Crystal; Space group; Case; Functional; Remark; Result
Ba2SrMgSe4; P2/m; -; HSE12; -; calculated bandgap 3.00 eV
Ni3Pt; I4/mmm; -; DFT (LDA); -; E_f -0.06 eV/atom
Nb2CoIrSi2; P-4m2, no. 115; 1 + 1 superlattice; DFT (LDA); -; bulk modulus 222 GPa
Na2SrSeS; P-3m1, no. 164; 2 + 2 superlattice; SOGGA; -; directionally averaged hole effective mass (harmonic mean) 0.686 m₀
Ti2MgZnGa2; P-6m2, no. 187; 1 + 1 superlattice; DFT-r2SCAN; -; E_f -0.27 eV/atom
YSiGe; P6/mmm; 3 + 3 superlattice; HSE12s; doubtful; electronic DOS in a window of about ±0.4 eV centered on the Fermi energy 0.466 states/eV per atom
Mg2CrMoN4; P-6m2, no. 187; 1 + 1 superlattice; DFT-r2SCAN; -; atomic volume 9.1 Å3/atom
SrGeN; P4/nmm, no. 129; -; DFT-HSE06; -; "electronic DOS in a window of about ±0.4 eV centered on the Fermi energy 0.162 states/eV per atom; shear modulus (VRH average) 31.31 GPa; isotropic Young's modulus in the Voigt–Reuss–Hill (VRH) scheme 81.75 GPa; second-order elastic constant C11 91.04 GPa; second-order elastic constant C12 57.66 GPa; second-order elastic constant C13 29.79 GPa"
ZrTiTe4; C2/m, no. 12; -; SCAN; doubtful: it includes the strain energy of another functional's geometry; E_f -0.85 eV/atom
InSn; P4/mmm; 3 + 3 superlattice; r2SCAN-L; -; electronic DOS in a window of about ±0.4 eV centered on the Fermi energy 0.499 states/eV per atom
RbAlP; C2/m, no. 12; -; DFT (LDA); doubtful: it includes the strain energy of another functional's geometry; E_f -0.51 eV/atom
TiMoSe2Te2; P3m1, no. 156; -; PBEsol+DMFT; -; calculated bandgap 0.00 eV
Sr2CeZrN4; P2/c, no. 13; 2 + 2 superlattice; DFT-HSE06; -; "average bond length from Ce to its 6 closest atoms 2.394 Å; average bond length from Zr to its 6 closest atoms 2.297 Å"
TaMo4; I4/m; -; DFT-r2SCAN; -; atomic volume 16.1 Å3/atom
YInAl2; P4/mmm, no. 123; -; DFT-PBEsol; -; calculated bandgap 0.00 eV
V2GaC MAX phase; -; -; DFT-PBEsol; -; E_f -0.60 eV/atom
LaBrClI; Pm; 1 + 1 superlattice; DSH; -; calculated bandgap 4.77 eV
CeIrSi; I41md, no. 109; -; DFT-PBEsol; -; electronic DOS in a window of about ±0.4 eV centered on the Fermi energy 2.271 states/eV per atom
CaGeN; P4/nmm, no. 129; -; DFT-HSE06; -; bulk modulus 89 GPa
Si2SnGe; P-4m2, no. 115; 2 + 2 superlattice; DFT-PBEsol; -; Debye temperature from elastic constants 372.5 K
AgGaSeS; Pmm2, no. 25; 1 + 1 superlattice; DFT-r2SCAN; -; "shear modulus (VRH average) 19.88 GPa; isotropic Young's modulus in the Voigt–Reuss–Hill (VRH) scheme 53.97 GPa; Hill-averaged Poisson ratio 0.358; polycrystalline P-wave velocity 4.157 km s⁻¹; shear sound speed (polycrystalline) 1.957 km s⁻¹; Debye temperature from elastic constants 230.3 K"
LiNaTaNbSe6; Cm, no. 8; 1 + 1 superlattice; DFT-PBEsol; -; directionally averaged hole effective mass (harmonic mean) 0.671 m₀
Nb2V2CrMoAl2; Pm; 1 + 1 superlattice; DFT-PBEsol; doubtful: the average over energy may be far from the value at the Fermi level itself, and can even change the other way; electronic DOS in a window of about ±0.4 eV centered on the Fermi energy 1.169 states/eV per atom
Ta3Ni2; I4/mmm, no. 139; -; DFT-PBEsol; -; atomic volume 14.8 Å3/atom